DFT results

GaRh2 (P63/mmc, hexagonal) was studied in r2SCAN, where its absorption of a small sphere in water (400 to 700 nm) equals 15 μm²/μm³ and its absorption of a small sphere in water (700 to 1350 nm) equals 4.4 μm²/μm³.

Within r2SCAN, Ag4CuPd5 (P4/mmm, tetragonal) is found to have an absorption of a small sphere in water (400 to 700 nm) of 22 μm²/μm³ and an absorption of a small sphere in water (700 to 1350 nm) of 5.8 μm²/μm³.

Within r2SCAN, Bi2IrZr3Hf3 (P-62m, hexagonal) is found to have an absorption of a small sphere in water (400 to 700 nm) of 15 μm²/μm³ and an absorption of a small sphere in water (700 to 1350 nm) of 4.6 μm²/μm³.

Within r2SCAN, Sr2Au5Zn2 (P4/mmm) is found to have an absorption of a small sphere in water (400 to 700 nm) of 22 μm²/μm³ and an absorption of a small sphere in water (700 to 1350 nm) of 4.0 μm²/μm³.

Within r²SCAN+rVV10, Cu2Te2Se5 (C2/m, monoclinic) is found to have an absorption of a small sphere in water (400 to 700 nm) of 14 μm²/μm³ and an absorption of a small sphere in water (700 to 1350 nm) of 4.2 μm²/μm³.

Within r2SCAN, Hf5O2N5 (Cm) is found to have an absorption of a small sphere in water (400 to 700 nm) of 5.2 μm²/μm³ and an absorption of a small sphere in water (700 to 1350 nm) of 11 μm²/μm³.

Within r2SCAN, Ga2Pt7Sr3 (R-3m, rhombohedral) is found to have an absorption of a small sphere in water (400 to 700 nm) of 19 μm²/μm³ and an absorption of a small sphere in water (700 to 1350 nm) of 4.5 μm²/μm³.

Within r2SCAN, Sc6Si5 (Ibam, orthorhombic) is found to have an absorption of a small sphere in water (400 to 700 nm) of 16 μm²/μm³ and an absorption of a small sphere in water (700 to 1350 nm) of 4.9 μm²/μm³.

Within r2SCAN, Zr5Nb (Cmmm) is found to have an absorption of a small sphere in water (400 to 700 nm) of 15 μm²/μm³ and an absorption of a small sphere in water (700 to 1350 nm) of 4.8 μm²/μm³.

Within r2SCAN, V3Ti2C4 (C2/m, monoclinic) is found to have an absorption of a small sphere in water (400 to 700 nm) of 13 μm²/μm³ and an absorption of a small sphere in water (700 to 1350 nm) of 5.2 μm²/μm³.

ZnPt2Pd5 (Pbam, orthorhombic) was studied in r2SCAN, where its absorption of a small sphere in water (400 to 700 nm) equals 15 μm²/μm³ and its absorption of a small sphere in water (700 to 1350 nm) equals 3.0 μm²/μm³.

Within r2SCAN, RuMn4Ta (F-43m, cubic) is found to have an absorption of a small sphere in water (400 to 700 nm) of 9.0 μm²/μm³ and an absorption of a small sphere in water (700 to 1350 nm) of 2.9 μm²/μm³.

In5PdCa (P4/mmm, tetragonal) was studied in r2SCAN, where its absorption of a small sphere in water (400 to 700 nm) equals 14 μm²/μm³ and its absorption of a small sphere in water (700 to 1350 nm) equals 3.1 μm²/μm³.

Within r2SCAN, WMn2Si (Fm-3m, cubic) is found to have an absorption of a small sphere in water (400 to 700 nm) of 4.5 μm²/μm³ and an absorption of a small sphere in water (700 to 1350 nm) of 0.59 μm²/μm³.

Au2Zn8In (C2/m) was studied in r2SCAN, where its absorption of a small sphere in water (400 to 700 nm) equals 7.3 μm²/μm³ and its absorption of a small sphere in water (700 to 1350 nm) equals 2.3 μm²/μm³.

Within r2SCAN, Pt2BaGe2 (I4/mmm, tetragonal) is found to have an absorption of a small sphere in water (400 to 700 nm) of 27 μm²/μm³ and an absorption of a small sphere in water (700 to 1350 nm) of 4.8 μm²/μm³.

Within r2SCAN, AlCoTi (Pnma, orthorhombic) is found to have an absorption of a small sphere in water (400 to 700 nm) of 13 μm²/μm³ and an absorption of a small sphere in water (700 to 1350 nm) of 3.8 μm²/μm³.

Ni2Mg5Ca (Immm, orthorhombic) was studied in r2SCAN, where its absorption of a small sphere in water (400 to 700 nm) equals 16 μm²/μm³ and its absorption of a small sphere in water (700 to 1350 nm) equals 4.7 μm²/μm³.

Within r2SCAN, Ca2Ni3Ge (R-3m) is found to have an absorption of a small sphere in water (400 to 700 nm) of 28 μm²/μm³ and an absorption of a small sphere in water (700 to 1350 nm) of 4.6 μm²/μm³.

Pt2Mg3Sc3 (P-62m, hexagonal) was studied in r2SCAN, where its absorption of a small sphere in water (400 to 700 nm) equals 25 μm²/μm³ and its absorption of a small sphere in water (700 to 1350 nm) equals 4.9 μm²/μm³.

Within r2SCAN, Sn3Nb12Te (Pmmm, orthorhombic) is found to have an absorption of a small sphere in water (400 to 700 nm) of 10 μm²/μm³ and an absorption of a small sphere in water (700 to 1350 nm) of 3.8 μm²/μm³.

Within r2SCAN, Ga2Rh4CaSi (R-3m, rhombohedral) is found to have an absorption of a small sphere in water (400 to 700 nm) of 17 μm²/μm³ and an absorption of a small sphere in water (700 to 1350 nm) of 6.0 μm²/μm³.

AgPtCaSr (F-43m, cubic) was studied in r2SCAN, where its absorption of a small sphere in water (400 to 700 nm) equals 27 μm²/μm³ and its absorption of a small sphere in water (700 to 1350 nm) equals 8.9 μm²/μm³.

Within r2SCAN, Ru3Ta2Mg (P4/mmm, tetragonal) is found to have an absorption of a small sphere in water (400 to 700 nm) of 7.9 μm²/μm³ and an absorption of a small sphere in water (700 to 1350 nm) of 3.1 μm²/μm³.